crystal & space group & case & theory & theoretical band gap [eV] \\
\hline
VNbS4 & Cmmm & (010) surface, 4.1 Å film & PBEsol & 0.0 \\